CoCl2* + H* -> CoCl* + HCl* on Al/Co-terminated CoAl(110), H precoverage 6.6 per nm², 0.91 nm² cell | rev-vdW-DF2 (remark: this method puts whole depositions too far uphill) | reaction energy E_rxn, non-interacting separate adsorbates: 1.15 eV
HfO2 (amorphous, 6.7 surface F per nm²), surface Hf atom (bonded to 7 O, and to O of the adsorbate; 4.6 Å below the adsorbate-free surface's top heavy atom) beside reacted HCOOH (split into CHO2 (on Hf) and H (on O)), coverage 0.84 per nm² | r2SCAN ΔSCF on r2SCAN+rVV10 geometries (remark: its lab check passed, but had no case like this; one small patch, and a learned potential made the glass; the surface is metastable, as it has a lower form; its calibration, in a metal, may not carry over; other products may be lower; less sure for a transition metal in a compound) | Hf 4f7/2 core-level binding energy (CLBE, from the surface's pre-adsorption vacuum level, aligned to one measured peak): 21.73 eV
Pt_Zr in ZrSi2(021) (Si-terminated, site depth 4.6 Å), axes c < a < b, Pt relaxes off the site | rev-vdW-DF2 | z(Pt) − z(top atoms of clean surface): -3.79 Å | Δr(Pt) relative to the lattice site: 0.99 Å | r(Pt–nearest Si): 2.41 Å | Bader net atomic charge Q(Pt): -1.29 e | maximum host-atom displacement Δr_max: 0.47 Å
zincblende gallium(III) arsenide (F-43m, #216), pair made of a gallium-on-arsenic antisite and gallium-site zinc, charge 0, spin 1/2, about Cs symmetry, nucleus: As with 4 Ga at 2.45 to 2.46 Å, 8.03 Å from the atom with the most spin, mean of 2 alike | r2SCAN on HSE06 geometries (remark: probably depends on the cell's size) | net unpaired spin inside the atomic Voronoi polyhedron: 0.022 electrons
gaseous GaH3(PMe3), name: trihydrido(trimethylphosphine)gallium | binary-encounter-Bethe (BEB) theory on G0W0 levels//ωB97X-D3(BJ) (remark: not checked against measurements) | electron energy at which the ionization cross section peaks: 69 eV
non-crystalline In–Ga–Zn oxide with [In]:[Ga]:[Zn] = 1:1:2, Ga atom (bonded to 5 O at 1.87 to 2.06 Å), defect-free, quenched sample 8 | r2SCAN meta-GGA (remark: such values missed their lab check; a learned potential made the glass) | ⁷¹Ga QCC (C_Q): -5.0 MHz | electric field gradient asymmetry parameter: 0.46
[Sn(SO4)(OH)(H2O)2]- (solvent: water), seesaw, singlet, ligand bound by 1 sulfuryl O; ligand, in any protonation state: sulfate | B3LYP-D4/C-PCM with 12 explicit outer waters | mean Sn–ligand bond length via the sulfuryl O donors: 2.256 Å | mean Sn–O(hydroxo) distance: 2.107 Å | mean Sn–O(aqua) distance: 2.558 Å | number of solute–outer water hydrogen bonds with the solute as donor: 3 | count of accepted hydrogen bonds from outer-sphere water: 8
Cu(100) with Bi in a quarter of its top layer | GGA-PBEsol (remark: the added element's arrangement is assumed) | electron work function: 4.13 eV
benzene adsorbed on Si(111), with one H on each top Si atom, coverage 0.87 per nm², intact | r2SCAN+rVV10 (remark: not checked against measurements) | ΔE_ads (negative means binding): -0.31 eV
non-crystalline In–Ga–Zn oxide with [In]:[Ga]:[Zn] = 4:1:1, Ga atom (bonded to 4 O; 3.95 Å from the defect) at an O vacancy (charge 0; the missing O was bonded to 2 In, 1 Ga and 1 Zn; nearest metals Zn at 1.7 Å, Ga at 2.0 Å, In at 2.4 Å, In at 2.6 Å and Ga at 3.2 Å) | LAK on r2SCAN geometries (remark: such values missed their lab check; a learned potential made the glass) | ⁷¹Ga QCC (C_Q): 8.9 MHz
CuAu-I ordered InGaAs2 (P-4m2), Mo on Ga's site, an ordered alloy, in its lowest form at each charge | HSE06 hybrid DFT (remark: not checked against measurements) | relaxation volume at charge +1, Fermi level at the top of the valence band: 4.2 Å3 | relaxation volume of the defect with charge +1, electron chemical potential at the CBM: 20.8 Å3 | dE_f/dε_∥ ((001) biaxial strain, tension positive, charge state +1, EF = E_VBM): -59 meV/% | slope of defect formation energy vs. tensile strain, uniaxial stress loading along tetragonal [100], charge +1, Fermi level at VBM: -29 meV/%
third transition state in the aqueous cleavage of the Ti-N bond of Ti(OH)3-NHTi(OH)3 (a cluster model of the oxidised surface of a nitride of Ti) by H2PO4⁻, 3 further explicit waters, etchant at 1 mol/L, a path on which the metal first binds the new group; at this point: Ti-N breaks | ωB97M-V/SMD//B3LYP-D4 | Ti(central)–N(leaving) Wiberg index: 0.05 | q_IAO(central Ti): 1.47 e | charge of the departing N atom in the intrinsic atomic orbital basis: -0.91 e
amorphous indium zinc oxide with an atomic In:Zn ratio of 1:2, O atom (bonded to 1 In and 3 Zn; 2.64 Å from the defect) at interstitial H (charge -1; as H on metal; nearest metals In at 1.8 Å, Zn at 1.9 Å, Zn at 2.1 Å, In at 2.9 Å and In at 2.9 Å) | HSE06 on r2SCAN geometries (remark: such values missed their lab check; a learned potential made the glass; usually not the lowest form at this charge) | C_Q (e²qQ/h) of ¹⁷O: 1.00 MHz
ordered Ga0.125Al0.875N (Cm, #8), gallium-site calcium, an ordered alloy | HSE06 hybrid DFT (remark: a lower state may be missing; not checked against measurements) | full width at half maximum of the emission band at 300 K for electron capture at charge 0: 0.61 eV
•In≡P2O dangling bond with an added F, near the Al2O3/InP(001) interface with In termination, 0.3 Å into the InP from interface 2, the lower cation-terminated (001) face of InP against Al2O3 | HSE06 hybrid DFT (remark: one site in one model; the site was built around H, so may be tight; a lower structure may be missing; the passivant also bonds to other atoms; not checked against measurements) | binding energy Eb referenced to an isolated F atom, positive for a bound state, with the defect charge unchanged at 0: 5.47 eV
t-ZrO2 (001) slab in vacuum (P42/nmc, 6 cation layers), indexed on a 3.6 × 3.6 × 5.2 Å cell, with 4 H2O taken up on each face per 26 Å² cell | PBEsol on r2SCAN+rVV10 geometries (remark: the same calculation in r2SCAN+rVV10 missed its lab check; the bare film is only metastable; it may have no barrier to the lower form; only metastable) | mean H2O uptake energy per molecule, relative to the adsorbate-free film (negative if downhill): -0.948 eV